Calculated properties

We ran GFN1-xTB (tight binding) on Pb₂SeTe (P4/nmm) (+2.4% (001) biaxial strain, out-of-plane dimension fixed) and found that its E_strain is 27.55 meV/atom and its avg. in-plane stress (+ = tension) is 6.132 GPa.